Computed values

tetragonal F₂H₂K₂Mg (I4/mmm), (001) surface, 19.9 Å thick by HSE06@PBE -> computed VBM–CBM gap 4.45 eV
rhombohedral Bi₂SeTe₂ (R-3m), isolated sheet, 1-layer by PBE -> ionization potential (IP) 5.35 eV
K4I3Cl (Pm-3m), neutral K interstitial, 32-atom cell by PBE -> max. displacement of host atoms 1.107 Å
wurtzite SeZn, (10-10) surface, 10.3 Å thick by PBEsol -> CBM depth below vacuum 3.96 eV [expt.: SeZn (cubic, F-43m): electron affinity = 4.09 eV]
rhombohedral AlBiGaO₆Sc (R3) by PBE -> conduction-band effective mass 0.81 m₀
cubic Ho₃N₄Sc (Pm-3m) by r2SCAN (remark: not the ground state) -> highest spin magnetic moment among all atomic sites 3.935 μB
Fe2Si (I4/mmm), (001) surface, 17.6 Å film by WC (remark: doubtful: it includes the strain energy of another functional's geometry) -> surface energy σ 3.04 J/m^2
In₃ScTe₄, (100)-oriented film, roughly 8 Å in thickness, outermost Te sites occupied by S by LDA -> CBM depth below vacuum 5.02 eV
rhombohedral GeO₃Ti (R-3) by rev-vdW-DF2 -> conduction-band effective mass 1.58 m₀
LiAg (P63/mmc) by PBEsol -> mean density of states in a window of roughly ±0.2 eV centred on EF 0.317 states/eV per atom, avg. Fermi velocity vF 10.25 10⁵ m/s
tetragonal Fe₂Si₂Y (I4/mmm), (100) surface, 7.8 Å thick by PBEsol (remark: doubtful) -> mean density of states in a window of roughly ±0.2 eV centred on EF 1.226 states/eV per atom
MgAg2Cd (Fm-3m), (110) surface, 7.0 Å film by LDA -> computed VBM–CBM gap 0.00 eV
rhombohedral C₄NbSi₃ (R3m), (11-20) surface, 7.8 Å thick by r2SCAN+rVV10 -> mean density of states in a window of roughly ±0.2 eV centred on EF 0.171 states/eV per atom
orthorhombic Al₃CoRhRu (Amm2), neutral point defect V(Al) (next to 6 Al, 2 Co, 2 Rh and 4 Ru), periodic cell with 24 atoms by PBEsol -> mean density of states in a window of roughly ±0.4 eV centred on EF 0.602 states/eV per atom
CNb₂, (100)-oriented film, roughly 11 Å in thickness, outermost Nb sites occupied by W by LDA -> work function Φ 4.42 eV
rhombohedral BiLi₂NbO₆ (R-3), neutral point defect V(Li), 40-atom supercell, elemental reference states by MACE-MPA-0+D3(BJ) (machine-learned potential) -> ΔEf 4.60 eV